melt-quenched amorphous InGaZnO4 (quench rate 270 K/ps), 14 O atoms (those within 4 Å of the defect) at interstitial H (charge -1; as H on metal; nearest metals Zn at 1.7 Å, In at 1.8 Å, Zn at 2.9 Å, Ga at 3.2 Å and In at 3.4 Å) | r²SCAN (remark: not checked against measurements; a learned potential made the glass; usually not the lowest form at this charge; includes a lasting rearrangement of the glass; without the cell's charged background, about 0.2 eV higher per unit of positive charge) | average initial-state O 1s core-level binding energy shift relative to the same atoms in the defect-free structure: -0.04 eV